HSE12 gives radium magnesium fluoride (Ra2MgF6) [I4/mmm, tetragonal] a calculated direct band gap of 9.155 eV.
DD-RSH-CAM gives SnGe2Te3 [Cm, monoclinic] a calculated largest eigenvalue gap in the neighborhood of the Fermi level of 0.478 eV and a calculated HOMO-LUMO energy gap ΔEHL of 0.478 eV.
optB88-vdW gives La3Sc3As2S [Cm, monoclinic] a calculated energy gap of 0.00 eV.
DFT (LDA) gives Se substituting for N in K2NiPbN6O12 [Fm-3] (1 in 12) a total spin magnetic moment of the cell of 3 Bohr magnetons and a maximum local spin moment of 1.287 Bohr magnetons.
DFT (LDA) gives S(Se) (next to 4 Ca and 2 Y) in calcium yttrium selenide (CaYSe2) [P4/mmm, tetragonal] (5% S doping) a density of electronic states g(E) within roughly 0.4 eV on either side of the Fermi level of 0.308 states/eV per atom.
DFT (LDA) predicts that the (100) face of U2Co2In intermetallic [P4/mbm, tetragonal] (film 11.0 angstroms in thickness) has a workfunction of 3.55 eV.
PET-MAD-S 1.6 (machine-learned potential) gives Zr2Rh2SbAs [P-4m2] a Voigt–Reuss–Hill shear modulus of 59.30 GPa, an aggregate Young's modulus Y (VRH) of 155.8 GPa, a mixing enthalpy with respect to F-43m ZrRhSb and F-43m ZrRhAs of 13.62 meV/atom, a Poisson's ratio (Voigt–Reuss–Hill average) of 0.314, a speed of sound (longitudinal, polycrystalline) of 5.172 km s⁻¹ and a polycrystalline shear wave velocity of 2.695 km s⁻¹.
hybrid DFT (HSE06) gives Ga(Si) in niobium nickel silicide (NbNiSi) [P4/nmm, tetragonal] (1 out of 8) (remark: doubtful: it includes the strain energy of another functional's geometry) a substitution energy of 1.30 eV.
N12 predicts that Hg substituting for Zn (site 1 of 3) in SrZn11 [I41/amd] (1 in 22) (remark: doubtful: it includes the strain energy of another functional's geometry) has a substitution energy of 0.12 eV.
DFT (LDA) predicts that the (100) surface of Ti2Pt2Pd [P4/mbm] (7.3 Å film) (remark: doubtful: it includes the strain energy of another functional's geometry) has an E_surf of 2.65 J/m².
DFT (r2SCAN) predicts that Pb(Ga) in LaIr2Ga2 intermetallic [I4/mmm, tetragonal] (1 out of 10) has a density of electronic states g(E) within roughly 0.4 eV on either side of the Fermi level of 0.429 states/eV per atom.
hybrid DFT (HSE06) predicts that Li(V) in magnesium vanadium oxide (MgV2O4) [I41/amd, tetragonal] (1 out of 8) has a total spin magnetic moment of the cell of 0.001 Bohr magnetons and a maximum local spin moment of 1.850 Bohr magnetons.